Formula  Symmetry  Method  Result
hexagonal Cs3AuO  P6_3/mmc, hexagonal  r2SCAN+rVV10  hole mass (in the ab plane) 15 m_e; hole mass (along c) 14 m_e
monoclinic Ti3Cu4Ga2  C2/m, monoclinic  DFT-r2SCAN  electrons per atom (filled shells, Ga 4p) 2.9; band centre from the Fermi level (filled shells, Ga 4p) -3.13 eV
monoclinic CsUVO6  P2_1/c, monoclinic  r2SCAN shifted to the HSE06 gap  onset of direct absorption at 1 per μm 3.92 eV; calculated onset above band gap 0.01 eV; onset of direct absorption at 10 per μm 4.20 eV; direct absorption at 589 nm 0.00 per μm; efficiency of an ideal solar cell 0.5 μm thick by direct absorption 0.1 %
orthorhombic La3Zn2Ga  Cmmm, orthorhombic  DFT-r2SCAN  nearest neighbours (La–Ga) 3.23 Å; nearest neighbours (La–Zn) 3.23 Å
kesterite Cu2ZnGeSe4  -  GW (G0W0 from r2SCAN)  quasiparticle weight at valence top 0.67; quasiparticle weight at conduction bottom 0.72
rhombohedral LuOBr  R-3m, rhombohedral  r2SCAN+rVV10  formation energy -3.19 eV per atom
tetragonal SrPt2AlSi  P4/nmm, tetragonal  DFT-r2SCAN  states at the Fermi level per eV per atom of its element (Sr 4d) 0.51; states at the Fermi level per eV per atom of its element (Pt 5d) 0.34; states at the Fermi level per eV per atom of its element (Al 3p) 0.64; states at the Fermi level per eV per atom of its element (Si 3p) 0.47
trigonal Rb3I2Cl  P-3m1, trigonal  r2SCAN shifted to the HSE06 gap with spin–orbit coupling  refractive index at long wavelengths 1.66; electronic permittivity 2.77; refractive index at 589 nm 1.70; birefringence at long wavelengths 0.007; birefringence at 589 nm 0.008; Abbe number 30
Cs3BiF6  P21/c  DFT-r2SCAN  formation energy -2.83 eV per atom
tetragonal Ti3Co4Al  P4/mmm, tetragonal  DFT-r2SCAN  shear modulus 101 GPa; Young's modulus 254 GPa; Poisson ratio 0.25; density 6.56 g/cm³; hydrostatic bulk modulus 169 GPa; universal anisotropy index 0.05
tetragonal BaPd2InSb  P4/nmm, tetragonal  DFT-r2SCAN  formation energy -0.81 eV per atom
Cs3Pb2CuF9  C2/m  DFT-r2SCAN  volume 19.4 Å³ per atom